Calculated properties

HSE06 hybrid DFT predicts that orthorhombic As2 Ga1 In3 Sb2 in Pmm2, no. 25 (+1.5% (001) biaxial strain) has a theoretical energy gap of 0.17 eV. HSE06 hybrid DFT predicts that Lu3C2 in P-3m1 (on the lattice of Sc3C2) has a theoretical energy gap of 0.00 eV. SCAN+rVV10 gives Ag7Tl in Fm-3m a theoretical energy gap of 0.00 eV. HSE06 hybrid DFT predicts that Zr2HfS2Se4 in P3m1 has a theoretical energy gap of 0.99 eV.